Simulation summary

compound	space group	case	theory	remark	result
Mo(110) surface with a 1/2 ML (2×1) oxygen overlayer in threefold sites	-	C atom (in C3H9Si; bonded to 3 H and Si; one of 3 alike) of the adsorbed product of the step SiMe3(NMe2) → SiMe3* + NMe2*, surface coverage 0.89 nm⁻²	RPBE ΔSCF on r2SCAN+rVV10 geometries	not checked against measurements; the product may have lower forms; the hole is probably overscreened in this small cell	core-level C 1s binding-energy shift (relative to C bonded to 3 H and Si in gaseous SiMe3(NMe2), after adding the adsorbate-free surface's work function) -0.33 eV
amorphous InGaZnO4 of low density (5.53 g/cm³)	-	O atom (bonded to 2 In and 2 Ga at 1.90 to 2.39 Å), defect-free, quenched sample 8	HSE06 on r2SCAN geometries	such values missed their lab check; a learned potential made the glass	quadrupole coupling C_Q of ¹⁷O 1.66 MHz
Hf(NEtMe)4 adsorbed on amorphous HfO2 with 6.7 OH per nm²	-	coverage 0.42 per nm², intact	HSE06-D3//r2SCAN+rVV10	not checked against measurements; partly dissociated, with a bond stretched by over 18%; one small patch, and a learned potential made the glass; at best metastable, as a reacted form is lower in r2SCAN+rVV10	adsorption energy (negative if bound) -2.07 eV
gaseous TiCl(NH3)⁺	-	triplet, cation of: amminechlorotitanium	ωB97X-D3(BJ)	-	Hirshfeld charge on the Ti atom 0.77 e; Hirshfeld charge on the Cl atom -0.15 e; Hirshfeld charge on the ammine ligand 0.38 e; Hirshfeld spin population on the Ti atom 1.94; Hirshfeld spin population on the Cl atom 0.03; Hirshfeld spin population on the ammine ligand 0.04
N_O defect in a-In-Zn-O (In/Zn = 1/5)	-	where the host O had one 1.94 Å bond to Zn and two bonds to In of 2.09 and 2.25 Å	HSE06 (relaxed in HSE06)	a learned potential made the glass; not checked against measurements, and a related check on crystals missed; one site in one model; may include the glass's own relaxation	effective correlation energy U -0.83 eV
NbRh	Pmma	-	r2SCAN meta-GGA	not checked against measurements; the lattice has imaginary phonons at 295 K in one or more functionals	share of the projected density of states at the Fermi level (Nb s orbitals) 5 %; share of the projected density of states at the Fermi level (Nb p orbitals) 2 %; share of the projected density of states at the Fermi level (Nb d orbitals) 61 %; share of the projected density of states at the Fermi level (Rh s orbitals) 3 %; share of the projected density of states at the Fermi level (Rh p orbitals) 3 %; share of the projected density of states at the Fermi level (Rh d orbitals) 26 %
methylated a-SiO$_2$ representing SiOCH, with surface densities of 2.8 nm⁻² for Si-CH$_3$ and 1.4 nm⁻² for OH	-	reaction O-H* + Si2H6 → O-SiH3* + SiH4, 1.45 nm² supercell	optB88-vdW//r2SCAN+rVV10	r2SCAN+rVV10 missed its lab check on barriers; one patch of a glass that a learned potential made; the slab may have a lower form	activation barrier (from the adsorbed state) 1.92 eV; transition-state energy (relative to the separated reactants) 1.31 eV
B2/Al$_3$Ta(110) (Al-terminated)	-	-	r2SCAN+rVV10//rev-vdW-DF2	the same calculation in rev-vdW-DF2 missed its lab check	formation energy (against BH3(g) and H2(g)) -0.49 eV
polar orthorhombic Hf$_{0.5}$Zr$_{0.5}$O$_2$ whose cation sites are 6.25% Gd and 6.25% Sc, with 3.12% of the O sites vacant to compensate	-	σ = 0, Hf$_{14}$Zr$_{14}$Gd$_2$Sc$_2$O$_{62}$ SQS (one configuration), homogeneous P reversal through Pbcm, O anions traversing the metal planes	HSE06 on r2SCAN+rVV10 geometries	the polar phase is strongly distorted; 4f levels left out	calculated band gap (at the transition state) 5.08 eV
diamond cubic Si	Fd$\bar{3}$m	Mg at a substitutional site (Mg$_\text{Si}$), charge -1, C3v but nearly Td symmetry, atom: the defect's Mg, with 4 Si as neighbours	r2SCAN meta-GGA	a nearby empty level may soften the modes too much	on-site force constant (stiffest axis, with all other atoms held) 8.40 eV/Å²; on-site force constant (middle axis, with all other atoms held) 7.19 eV/Å²; on-site force constant (softest axis, with all other atoms held) 5.43 eV/Å²
an isolated pair of neutral Li and Si atoms	-	lowest electronic state found, spin-unrestricted	scalar-relativistic LDA	unlike r2SCAN's	net number of unpaired spins (1.4 Å apart) 1
4-layer stack of GaSe in AbbA BccB AbbA BccB stacking	-	registry given bottom first, anions in caps	rev-vdW-DF2	not checked against measurements	valence band maximum relative to the vacuum above -5.436 eV; conduction band minimum relative to the vacuum above -4.415 eV
dissociative attachment process e + SOCl$_2$ → Cl⁻ + SOCl in the gas phase	-	-	ωB97M-V//ωB97X-D3(BJ)	not checked against measurements	thermochemical threshold energy at 0 K -1.42 eV
HOCH$_2$CH$_2$OH → CH$_2$CH$_2$OH + OH (gas phase)	-	parent molecule: ethylene glycol	CCSD(T)//ωB97X-D3(BJ)	not checked against measurements	bond dissociation energy at 0 K 4.04 eV
pristine W(110)	-	Si atom (in C5H16NSi2; bonded to N and 2 C, and to 2 W of the surface) of reacted SiMe3(NHSiMe3) (split into C5H16NSi2 (on W) and CH3 (on W)), surface coverage 0.88 nm⁻²	r2SCAN ΔSCF on r2SCAN+rVV10 geometries	not checked against measurements; other products may be lower	core-level Si 2p3/2 binding-energy shift (relative to Si bonded to N and 3 C in gaseous SiMe3(NHSiMe3), after adding the adsorbate-free surface's work function) -0.72 eV; initial-state part of the Si 2p3/2 shift (relative to Si bonded to N and 3 C in gaseous SiMe3(NHSiMe3), after adding the adsorbate-free surface's work function) 1.97 eV; final-state (screening) part of the Si 2p3/2 shift (relative to Si bonded to N and 3 C in gaseous SiMe3(NHSiMe3), after adding the adsorbate-free surface's work function) -2.69 eV
Al$_3$Nb	I4/mmm	Al self-interstitial (Al$_\text{i}$), D0_22 structure	RPBE + transition-state theory with r2SCAN vibrations	the same calculation in r2SCAN missed its lab check on diffusion in compounds	log10 of the defect's own diffusion coefficient in cm²/s at 300 °C (along c) -14.5